With r²SCAN, we obtain for Na2Cr2TiSe6 (C2/m) a mean spins with what they induce (Cr) of 3 μB.